At the r²SCAN level, IrCu4Zn5 [P4/mmm] shows a resistivity times mean free path along worst axis of 18.3 ×10⁻¹⁶ Ω m².
At the r²SCAN level, Sc2Zn [Pnma, No. 62] shows a resistivity times mean free path along worst axis of 62.3 ×10⁻¹⁶ Ω m².
According to r²SCAN, Sc4Co2Au [R-3m, No. 166] has a resistivity times mean free path along worst axis of 25.3 ×10⁻¹⁶ Ω m².
At the r²SCAN level, Pd7GaTe2 [I4/mmm, No. 139] shows a resistivity times mean free path along worst axis of 37.3 ×10⁻¹⁶ Ω m².
At the r²SCAN level, ZrW6Mo5 [Immm, No. 71] shows a resistivity times mean free path along worst axis of 11.7 ×10⁻¹⁶ Ω m².
At the r²SCAN level, Cu6Au2Zn [C2/m, No. 12] shows a resistivity times mean free path along worst axis of 12.6 ×10⁻¹⁶ Ω m².
At the r²SCAN level, Pd7Pt5 [C2/m, No. 12] shows a resistivity times mean free path along worst axis of 7.88 ×10⁻¹⁶ Ω m².
According to r²SCAN, Ba2ZnSn2 [C2/m, No. 12] has a resistivity times mean free path along worst axis of 149 ×10⁻¹⁶ Ω m².
At the r²SCAN level, Y4Mg5Ni2 [P2/m, No. 10] shows a resistivity times mean free path along worst axis of 23.3 ×10⁻¹⁶ Ω m².
At the r²SCAN level, Ca2Pt2Cu [C2/c, No. 15] shows a resistivity times mean free path along worst axis of 25.7 ×10⁻¹⁶ Ω m².
At the r²SCAN level, LaMg2Ni9 [R-3m, No. 166] shows a resistivity times mean free path along worst axis of 19.0 ×10⁻¹⁶ Ω m² and a spin polarisation of current of 21 %.
According to r²SCAN, RbBa2TeO6 [P21/c] has a resistivity times mean free path along worst axis of 294 ×10⁻¹⁶ Ω m² and a spin polarisation of current of -100 %.